Calculated properties

When a surface O atom (bonded to H and 3 La, and to Hf of the adsorbate; donating an H bond to N; 0.2 Å below the adsorbate-free surface's top heavy atom) beside the adsorbed product of the step O-Hf(NEtMe)3* + H2O → O-Hf(NEtMe)2(OH)* + HNEtMe (earlier: Hf(NEtMe)4 binds at O-H and loses NEtMe as HNEtMe) on hydroxylated hexagonal La2O3(0001), with 10.0 OH per nm² (coverage 0.83 per nm²) is calculated with HSE06 ΔSCF on r2SCAN+rVV10 geometries (remark: its lab check passed, but had no case like this; one of several forms of this termination; the surface is metastable, as it has a lower form; the substrate's O line converged slowly; the product may have lower forms; a little less sure, as it converged slowly), the O 1s BE shift from the substrate signal is 1.87 eV. We ran r2SCAN ΔSCF on HSE06 geometries on an O atom (bonded to 3 Al at 1.80 to 1.90 Å; 1.4 Å from the defect's centre; 4.7 Å into the amorphous Al2O3 from the interface) at an O vacancy (charge +2; 4.3 Å into the amorphous Al2O3 from the interface) in a stack of Al2O3 on (001) silicon (remark: atoms' shifts narrowly missed their lab check; one small model of the interface; includes a wider rearrangement of the stack; an unsure alignment) and found that its core-level shift (CLS) of O 1s from its mean binding energy inside the pristine (defect-free) amorphous Al2O3 is 0.46 eV. We ran r2SCAN ΔSCF on the S_O–Ba_Hf center in monoclinic HfO2 (space group #14) (charge +2, on the O site with 3 Hf at 2.04 to 2.14 Å, atom: O with 1 S at 1.65 Å, 2 Hf at 2.13 to 2.31 Å and 1 Ba at 2.57 Å, 1.6 Å from the defect) (remark: such values missed their lab check) and found that its O 1s BE shift referenced to the same crystallographic site in the pristine host is 2.24 eV, its O 1s core-level binding energy shift relative to the average over O sites in the perfect crystal is 1.99 eV, its O 1s BE shift due to initial-state effects, relative to the same lattice site in the pristine bulk is 2.31 eV and its final-state contribution to the O 1s core-level shift relative to the same site in the perfect crystal is -0.07 eV. When an O atom (neighbours In at 2.02 Å (which has 5 O), In at 2.08 Å (6 O), In at 2.09 Å (5 O)) in amorphous In-Ga-O with In:Ga = 1:1 (defect-free, melt-quenched sample 6) is calculated with LAK ΔSCF on r2SCAN geometries (remark: not checked against measurements; a learned potential made the glass), the O 1s chemical shift in binding energy, referenced to the average of all O sites in the defect-free film is 0.03 eV. When an O atom (in C6H15O3Ti; bonded to C and Ti) of the adsorbed product of the step O-Ti(OiPr)3* + H2O → O-Ti(OH)(OiPr)2* + iPrOH (earlier: Ti(OiPr)4 binds at O-H and loses OiPr as iPrOH) on hydroxylated anatase TiO2(001), with 4.7 terminal OH per nm² (coverage 0.78 per nm²) is calculated with PBEsol ΔSCF on r2SCAN+rVV10 geometries (remark: not checked against measurements; the real surface's full reconstruction is left out; the product may have lower forms), the core-electron binding-energy shift of O 1s relative to O bonded to C and Ti in Ti(OiPr)4 vapour is 0.26 eV. When an O atom (bonded to 1 Si at 1.64 Å, 1 Zr at 2.18 Å and 1 Hf at 2.35 Å; 3.9 Å from the defect's centre; 0.3 Å into the orthorhombic Hf0.5Zr0.5O2 from the interface) at an O vacancy with added 2 H (charge -2; 0.1 Å into the amorphous SiO2 from the interface) in a stack of amorphous SiO2 with an orthorhombic Hf0.5Zr0.5O2(100) overlayer is calculated with HSE06 ΔSCF (remark: atoms' shifts narrowly missed their lab check; one small model of the interface; the alloy is an ordered stand-in), the XPS binding-energy shift of O 1s from the same atom's defect-free value is -0.47 eV. We ran PBEsol ΔSCF on r2SCAN geometries on Hf on Y's site next to N on O's site in cubic Y2O3 (space group Ia-3) (charge 0, on the Y site with 6 O at 2.25 to 2.33 Å, atom: O with 1 Hf at 2.12 Å and 3 Y at 2.33 to 2.38 Å, 2.1 Å from the defect) (remark: such values missed their lab check) and found that its EB(O 1s) − EB(O 1s, perfect crystal) is 0.19 eV. When an O atom (neighbours Zn at 1.90 Å (which has 5 O), Zn at 1.99 Å (5 O), In at 2.12 Å (6 O), In at 2.27 Å (5 O)) in amorphous In-Zn-O with In:Zn = 1:2 (defect-free, melt-quenched sample 7) is calculated with HSE06 ΔSCF on r2SCAN geometries (remark: not checked against measurements; a learned potential made the glass), the O 1s chemical shift in binding energy, referenced to the average of all O sites in the defect-free film is 0.01 eV. When an O atom (neighbours In at 2.05 Å (which has 5 O), In at 2.07 Å (6 O), In at 2.13 Å (6 O); 3.35 Å from the defect) at an O vacancy holding one H (charge +1; as H on metal; the missing O was bonded to 2 In and 1 Ga; nearest metals Ga at 2.0 Å, In at 2.3 Å, In at 2.7 Å, Zn at 3.7 Å and Ga at 3.8 Å) in a-In–Ga–Zn–O with cation ratio In:Ga:Zn = 10:1:1 is calculated with HSE06 ΔSCF on r2SCAN geometries (remark: not checked against measurements; a learned potential made the glass; without the cell's charged background, about 0.2 eV higher per unit of positive charge), the O 1s chemical shift in binding energy, referenced to the average of all O sites in the defect-free film is -0.11 eV. We ran r2SCAN ΔSCF on HSE06 geometries on an O atom (bonded to 1 H at 0.96 Å and 1 Ge at 1.73 Å with an angle of 117°; bonded to the added H; 2.0 Å into the amorphous GeO2 from the interface) at interstitial H (charge -1; 2.6 Å into the amorphous GeO2 from the interface) in a stack of GeO2 on (001) germanium (remark: atoms' shifts narrowly missed their lab check; one small model of the interface; atoms move off their sites; the H stays a proton, with its electrons on the stack's own atoms) and found that its core-level shift (CLS) of O 1s from its mean binding energy inside the pristine (defect-free) amorphous GeO2 is 0.30 eV. When the Va_Al–La_Al center in alpha-Al2O3 (space group #167) (charge -3, atom: O with 2 Al at 1.72 to 1.80 Å and 1 La at 2.06 Å, 2.0 Å from the defect) is calculated with HSE06 ΔSCF on r2SCAN geometries (remark: such values missed their lab check), the EB(O 1s) − EB(O 1s, perfect crystal) is -2.59 eV. When the Sc_Hf–Mg_Hf center in HfZrO4 (hafnium zirconium oxide) (space group #7) (polar orthorhombic phase, Hf and Zr in alternate (001) planes, charge -1, atom: O with 1 O at 1.50 Å, 1 Sc at 2.17 Å, 1 Mg at 2.29 Å and 2 Zr at 2.31 to 2.85 Å, 2.2 Å from the defect) is calculated with r2SCAN ΔSCF (remark: such values missed their lab check), the O 1s BE shift referenced to the same crystallographic site in the pristine host is 2.11 eV, the O 1s core-level binding energy shift relative to the average over O sites in the perfect crystal is 1.89 eV, the O 1s BE shift due to initial-state effects, relative to the same lattice site in the pristine bulk is 2.01 eV and the final-state contribution to the O 1s core-level shift relative to the same site in the perfect crystal is 0.10 eV. When an O atom (of a hydroxyl; neighbours Ga at 1.90 Å (which has 4 O), Ga at 2.24 Å (5 O), Zn at 2.28 Å (4 O); H at 0.979 Å; 0.98 Å from the defect) at interstitial H (charge +1; as a hydroxyl; nearest metals Ga at 2.4 Å, Zn at 2.5 Å, Zn at 2.5 Å, Zn at 2.7 Å and Zn at 2.7 Å) in amorphous Ga-Zn-O with Ga:Zn = 1:2 is calculated with HSE06 ΔSCF on r2SCAN geometries (remark: a learned potential made the glass; includes a lasting rearrangement of the glass; without the cell's charged background, about 0.2 eV higher per unit of positive charge), the O 1s chemical shift in binding energy, referenced to the average of all O sites in the defect-free film is 1.39 eV. When an added O atom (bonded to 2 Al at 1.81 to 1.82 Å and 1 Ga at 1.94 Å; 1.0 Å into the Al0.25Ga0.75N from the interface at the N face (000-1) of Al0.25Ga0.75N) at an N dangling bond (backed by two Al and one Ga) with O in place of the N (charge 0; 1.0 Å into the Al0.25Ga0.75N from the interface at the N face (000-1) of Al0.25Ga0.75N) in a stack of SiO2 on polar Al0.25Ga0.75N surfaces is calculated with PBEsol ΔSCF on HSE06 geometries (remark: atoms' shifts narrowly missed their lab check; one small model of the interface; includes this model's interface dipole), the core-level shift (CLS) of O 1s from its mean binding energy inside the pristine (defect-free) amorphous SiO2 is -0.13 eV, the initial-state O 1s CLS vs. the mean line of the defect-free a-SiO2 interior is 1.05 eV and the final-state contribution to the O 1s core-level shift relative to the mean line inside defect-free amorphous SiO2 is -1.18 eV. When an O atom (neighbours Zn at 1.91 Å (which has 4 O), Zn at 1.94 Å (5 O), In at 2.07 Å (5 O), In at 2.34 Å (6 O)) in amorphous In-Zn-O with In:Zn = 5:1 (defect-free, melt-quenched sample 5) is calculated with r2SCAN ΔSCF (remark: not checked against measurements; a learned potential made the glass), the O 1s chemical shift in binding energy, referenced to the average of all O sites in the defect-free film is 0.12 eV. When an O atom (neighbours Ga at 1.86 Å (which has 4 O), Ga at 1.87 Å (4 O), Ga at 1.92 Å (4 O); 2.36 Å from the defect) at an O vacancy (charge 0; the missing O was bonded to 3 Ga; nearest metals Ga at 1.6 Å, Ga at 1.8 Å, Ga at 2.1 Å, Ga at 3.1 Å and Ga at 3.3 Å) in amorphous Ga2O3 is calculated with r2SCAN ΔSCF (remark: not checked against measurements; a learned potential made the glass), the O 1s chemical shift in binding energy, referenced to the average of all O sites in the defect-free film is 0.06 eV. When an added O atom (bonded to 2 Si at 1.60 to 1.64 Å with an angle of 141°; 0.1 Å into the amorphous SiO2 from the interface) at an N dangling bond (backed by two Si) with O in place of the N (charge 0; 0.1 Å into the amorphous SiO2 from the interface) in a stack of nitrided SiO2 on Si0.75Ge0.25(110) pseudomorphic to Si is calculated with HSE06 ΔSCF (remark: atoms' shifts narrowly missed their lab check; one small model of the interface), the core-level shift (CLS) of O 1s from its mean binding energy inside the pristine (defect-free) amorphous SiO2 is -1.06 eV. When an O atom (neighbours Zn at 1.95 Å (which has 4 O), In at 2.11 Å (5 O), In at 2.15 Å (6 O), In at 2.20 Å (6 O); 2.27 Å from the defect) at an O vacancy with one H 3.9 Å away (charge +1; as H on metal; the missing O was bonded to 1 In and 3 Zn; the metals nearest to the vacant site are Zn at 2.0 Å, Zn at 2.1 Å, Zn at 2.4 Å, In at 2.5 Å and In at 3.0 Å) in a-In–Ga–Zn–O with cation ratio In:Ga:Zn = 3:1:1 is calculated with r2SCAN ΔSCF (remark: not checked against measurements; a learned potential made the glass; without the cell's charged background, about 0.2 eV higher per unit of positive charge), the O 1s chemical shift in binding energy, referenced to the average of all O sites in the defect-free film is 0.41 eV. When a random atom in amorphous Ga-Zn-O with Ga:Zn = 1:5 (no defects) is calculated with HSE06 ΔSCF on r2SCAN geometries (remark: not checked against measurements; a learned potential made the glass), the XPS binding-energy shift of O 1s from the oxygen average in the defect-free film (highest value among 56 sites) is 0.98 eV, the 1σ spread of the O 1s core-level binding-energy shift over 56 sites is 0.33 eV, the O 1s XPS binding energy shift from the oxygen average of the defect-free film, mean of the 3 sites coordinated to 2 Ga and 1 Zn is 0.45 eV, the O 1s XPS binding energy shift from the oxygen average of the defect-free film, mean of the 6 sites coordinated to 1 Ga and 2 Zn is -0.11 eV, the O 1s XPS binding energy shift from the oxygen average of the defect-free film, mean of the 22 sites coordinated to 1 Ga and 3 Zn is 0.23 eV and the O 1s XPS binding-energy shift from the element's average in the defect-free film (mean over the 24 sites 4-fold coordinated by Zn) is -0.02 eV. We ran PBEsol ΔSCF on r2SCAN geometries on an O atom (bonded to 1 Al at 1.78 Å and 2 Hf at 2.03 to 2.15 Å; bonded to the added Al; 1.7 Å into the amorphous HfO2 from the electrode's outer plane) at Al on Ta's site (in the electrode's outer plane) in a stack of a-HfO2 between two TaN(001) contacts (4.8 extra O/nm²) (remark: atoms' shifts narrowly missed their lab check; one small model of the interface; the stack has a lower, rebuilt form; the shift's zero is unsure by a few tenths of an eV) and found that its ΔBE(O 1s) vs. the defect-free a-HfO2 average at 3–5.5 Å from the metal is 0.00 eV, its initial-state contribution to the O 1s core-level shift relative to the average line 3 to 5.5 Å from the metal in defect-free amorphous HfO2 is -0.12 eV and its core-hole screening contribution to the O 1s binding energy shift, referenced to the average over sites 3–5.5 Å from the metal in defect-free a-HfO2 is 0.12 eV. We ran HSE06 ΔSCF on r2SCAN geometries on the point defect Y_Sn in alpha-SnO (charge +1, atom: O with 1 Y at 2.21 Å and 3 Sn at 2.21 to 2.26 Å, 2.2 Å from the defect) (remark: such values missed their lab check) and found that its EB(O 1s) − EB(O 1s, perfect crystal) is 0.21 eV. We ran PBEsol ΔSCF on r2SCAN+rVV10 geometries on an O atom (in CO; bonded to C, and to 2 Ta of the surface) of the adsorbed product of the step Mo(CO)6 → Mo(CO)5* + CO* on clean (110) surface of tantalum (coverage 0.81 × 10¹⁴ cm⁻²) (remark: not checked against measurements; the product may have lower forms) and found that its O 1s XPS chemical shift (work function of the adsorbate-free surface added) from O bound to C in gas-phase molybdenum hexacarbonyl is -3.06 eV. When an O atom (neighbours Ga at 1.93 Å (which has 3 O), In at 2.06 Å (5 O), In at 2.08 Å (4 O); 2.99 Å from the defect) at an O vacancy (charge 0; the missing O was bonded to 1 In, 1 Ga and 1 Zn; nearest metals Ga at 1.7 Å, Zn at 1.8 Å, Zn at 2.6 Å, In at 2.9 Å and Ga at 3.7 Å) in a-In–Ga–Zn–O with cation ratio In:Ga:Zn = 2:1:2 is calculated with LAK ΔSCF on r2SCAN geometries (remark: not checked against measurements; a learned potential made the glass), the O 1s chemical shift in binding energy, referenced to the average of all O sites in the defect-free film is -0.05 eV. We ran PBEsol ΔSCF on HSE06 geometries on an O atom (bonded to 2 Si at 1.68 Å with an angle of 158°; 1.2 Å from the defect's centre; 0.5 Å into the Si0.75Ge0.25 from the Si0.75Ge0.25/SiO2 interface at the channel's upper face) at a Si vacancy (charge 0; 1.7 Å into the Si0.75Ge0.25 from the Si0.75Ge0.25/SiO2 interface at the channel's upper face) in a stack of HfO2/SiO2/strained-Si0.75Ge0.25(001) stack (Si in-plane lattice parameter) (remark: atoms' shifts narrowly missed their lab check; one small model of the interface; the alloy is an ordered stand-in; atoms move off their sites; a final state kept from drawing electrons into an empty level; includes this model's interface dipole) and found that its O 1s core-electron binding energy (CEBE) minus its mean inside the amorphous SiO2 on the channel's top face without the defect is -1.02 eV, its initial-state (ground-state) contribution to the O 1s CLS vs. the mean line in defect-free amorphous SiO2 on the upper face of the channel is 0.21 eV and its final-state (core-hole screening) term of the O 1s binding-energy shift relative to the average line in the amorphous SiO2 on the channel's top face without the defect is -1.23 eV.